Computed values

r2SCAN+rVV10 predicts that a Si atom (in Cl5Si2; bonded to 2 Cl and Si, and to O of the surface) of the adsorbed product of the step O-H* + Si2Cl6 → O-Si(SiCl3)Cl2* + HCl (SiCl3 = trichlorosilyl) on amorphous Al2O3 with a surface OH density of 7.2 nm⁻² (at a coverage of 0.90/nm²) (remark: one small patch, and a learned potential made the glass; the surface is metastable, as it has a lower form; the product may have lower forms) has a Si-Cl bond length (min) of 2.05 angstrom, a largest bond length d(Si–Cl) of 2.07 angstrom, a r(Si-Si) of 2.35 angstrom, a length of the Si-O bond to the substrate of 1.57 angstrom and a vertical offset Δz from the highest non-H atom of the pre-adsorption surface of 0.7 angstrom.